PBEsol+DMFT predicts that the (001) surface of ScMn4P2 [P42/mnm] (9.1 Å film) has a theoretical band gap of 0.00 eV.